First-principles data

Calculations on the V_O+H complex in a-InYO with In:Y = 5:1 (site mean) with r2SCAN meta-GGA (remark: a learned potential made the glass; not checked against measurements; in r2SCAN it would probably ionise first at some sites) yield a minimum barrier for a single hop converting M–H to hydroxyl, q = +1 of 1.16 eV and a minimum one-step diffusion barrier for H hopping between metal neighbors in the +1 charge state of 1.35 eV.